First-principles data

Cs₃Au₃Bi₂ [C2/m, No. 12]
functional: r2SCAN meta-GGA
density: 6.84 g/cm³
energy above competing phases: -18 meV/atom
cohesive energy: 2.57 eV/atom

CuSi₃ [Pmma, No. 51]
functional: r2SCAN meta-GGA
density: 3.49 g/cm³
energy above competing phases: 44 meV/atom
cohesive energy: 4.46 eV/atom
states at Fermi level: 0.10 per eV per atom

Sn5Ge4 [P-3]
functional: r2SCAN meta-GGA
density: 5.49 g/cm³
cohesive energy: 3.46 eV/atom
states at Fermi level: 0.157 per eV per atom

LaInSe3 [Pnma]
functional: r2SCAN+rVV10
density: 6.17 g/cm³
energy above competing phases: 31 meV/atom
cohesive energy: 4.49 eV/atom
expt.: LaInSe3 (hexagonal): density 5.78 g/cm³ (directly measured density, not X-ray)

LiBa₄MnWTeO₁₂ [Cm, No. 8]
functional: r2SCAN+U
density: 6.84 g/cm³
energy above competing phases: 9 meV/atom

MgAl2SiO6 [Cmcm]
functional: r2SCAN meta-GGA
density: 3.62 g/cm³
energy above competing phases: 46 meV/atom
cohesive energy: 6.20 eV/atom

CrGaGe [P4/nmm]
functional: r2SCAN meta-GGA
density: 6.73 g/cm³
cohesive energy: 3.44 eV/atom
states at Fermi level: 0.323 per eV per atom

InNbRuS₅ [Pm, No. 6]
functional: r2SCAN+rVV10
density: 4.90 g/cm³
energy above competing phases: 82 meV/atom
cohesive energy: 4.81 eV/atom